With r²SCAN+rVV10, we obtain for Sr$_{8}$As$_{2}$Te$_{5}$ (space group No. 166) a formation energy per atom of -1.79 eV per atom.

Calculations on Cu2B2O3I2 (space group P321) with r²SCAN yield a formation energy per atom of -1.46 eV per atom.

Calculations on Pb2HfO4 (space group Aea2) with r²SCAN yield a formation energy per atom of -2.24 eV per atom.

Calculations on Ca$_{2}$AgCd$_{3}$As$_{4}$ (space group No. 164) with r²SCAN yield a formation energy per atom of -0.65 eV per atom.

Calculations on Cd2In2Se5 (space group P21) with r²SCAN+rVV10 yield a formation energy per atom of -0.71 eV per atom.

With r²SCAN, we obtain for Cs8Li4Ge12SbAs3 (space group R3) a formation energy per atom of -0.39 eV per atom.

Calculations on BaCaSi$_{2}$N$_{4}$ (space group No. 57) with r²SCAN+rVV10 yield a formation energy per atom of -1.41 eV per atom.

Calculations on CsTb$_{7}$Ni$_{4}$Cu$_{12}$Si$_{14}$As$_{2}$ (space group No. 123) with r²SCAN yield a formation energy per atom of -0.66 eV per atom.

Calculations on IrPt5ZnAl (space group P4/mmm) with r²SCAN yield a formation energy per atom of -0.48 eV per atom.

Calculations on HfPdAu (space group No. 129) with r²SCAN yield a formation energy per atom of -0.80 eV per atom.

With r²SCAN, we obtain for Pt$_{2}$Nb$_{14}$N$_{13}$ (space group No. 160) a formation energy per atom of -1.23 eV per atom.

With r²SCAN+rVV10, we obtain for Ba3MgCdSb2Te2 (space group R3m) a formation energy per atom of -1.39 eV per atom.

Calculations on Zr$_{2}$VW$_{2}$ReO$_{16}$ (space group No. 2) with r²SCAN+rVV10 yield a formation energy per atom of -2.54 eV per atom.

With r²SCAN, we obtain for MgHf$_{5}$TiTaN$_{10}$ (space group No. 8) a formation energy per atom of -1.69 eV per atom.

Calculations on cubic Co$_{3}$O$_{4}$ with HSE06 yield a formation energy per atom of -1.46 eV per atom. In experiments on it, the formation enthalpy is -891 kJ/mol (298 K).

With r²SCAN, we obtain for Ti$_{7}$Rh$_{10}$Ga$_{3}$ (space group No. 8) a formation energy per atom of -0.85 eV per atom.

With r²SCAN+rVV10, we obtain for WSi2N4 (space group P63/mmc) a formation energy per atom of -1.15 eV per atom.

With r²SCAN, we obtain for Zn2SiS4 (space group I-4) a formation energy per atom of -0.87 eV per atom.

With r²SCAN, we obtain for Ti$_{19}$S$_{20}$ (space group No. 8) a formation energy per atom of -1.62 eV per atom.

Calculations on BaLaTi$_{2}$N$_{4}$ (space group No. 129) with r²SCAN yield a formation energy per atom of -1.60 eV per atom.

Calculations on Zn$_{2}$P$_{2}$S$_{6}$ (space group No. 148) with optB86b-vdW yield a formation energy per atom of -0.45 eV per atom.

Calculations on Cu$_{3}$VO$_{4}$ (space group No. 31) with r²SCAN+U yield a formation energy per atom of -1.31 eV per atom.

With r²SCAN, we obtain for Zr$_{6}$In$_{3}$C$_{4}$ (space group No. 194) a formation energy per atom of -0.82 eV per atom.

With r²SCAN+rVV10, we obtain for Ti$_{2}$Ru$_{4}$SnGe (space group No. 141) a formation energy per atom of -0.71 eV per atom.

Calculations on ZrPb$_{2}$ (space group No. 140) with r²SCAN yield a formation energy per atom of -0.16 eV per atom.

Calculations on Tl$_{2}$TiO$_{3}$ (space group No. 2) with HSEsol yield a formation energy per atom of -1.94 eV per atom.

With r²SCAN+U, we obtain for Lu$_{6}$V$_{5}$SiO$_{24}$ (space group No. 119) a formation energy per atom of -3.16 eV per atom.

With r²SCAN+rVV10, we obtain for Ag6BiO8 (space group Fm-3m) a formation energy per atom of -0.33 eV per atom.

Calculations on K$_{2}$HgSiO$_{4}$ (space group No. 82) with r²SCAN yield a formation energy per atom of -1.97 eV per atom.

Calculations on NaNiGa2Ge (space group I4mm) with r²SCAN yield a formation energy per atom of -0.17 eV per atom.

With r²SCAN+rVV10, we obtain for NiSeO$_{3}$ (space group No. 62) a formation energy per atom of -1.04 eV per atom. When NiSeO3 (phase not stated) is measured, the formation enthalpy is -135.6 kcal/mol (298 K).

Calculations on LiMgCdAlTe4 (space group I-4) with r²SCAN+rVV10 yield a formation energy per atom of -0.80 eV per atom.